First-principles data

HfNI (P4/nmm) by r2SCAN+D4 => enthalpy of formation -1.6 eV per atom
YRh3C (Pm-3m) by PBE => enthalpy of formation -0.5 eV per atom
ScNbN2Br2 (P2/c) by r2SCAN+rVV10 => enthalpy of formation -1.6 eV per atom
fergusonite-type NdTaO4 by r2SCAN => enthalpy of formation -3.5 eV per atom
KN3 (Pa-3) by r2SCAN+rVV10 => enthalpy of formation -0.2 eV per atom; vs experiment: KN3 (I4/mcm): formation enthalpy = -0.33 kcal/mol
Pd3Pb2Te2 (Pmmn) by r2SCAN => enthalpy of formation -0.4 eV per atom
Zr3N3Br2Cl (C2/m) by r2SCAN+rVV10 => enthalpy of formation -2.0 eV per atom
Hf2N2IBr (P2_1/m) by r2SCAN+D4 => enthalpy of formation -1.8 eV per atom